thermal ALD of Mo on Mo(321) from MoO2Cl2, then CH3OH, doses: 10 Pa for 2 s then 100 Pa for 10 s, with 5 s purges by a mean-field microkinetic model on rev-vdW-DF2 (worse than guessing on published processes) (remark: this model missed its lab check; every site acts as a step edge in the model; saturation is unsure, as dense layers rebuild the surface; no growth of Mo, with solid MoO2 favoured; that may be false, as this functional puts deposition too far uphill) → net Mo growth per cycle (100 °C) 0.00 atoms/nm², net Mo growth per cycle (200 °C) 0.00 atoms/nm², net Mo growth per cycle (300 °C) 0.00 atoms/nm², net Mo growth per cycle (400 °C) 0.00 atoms/nm²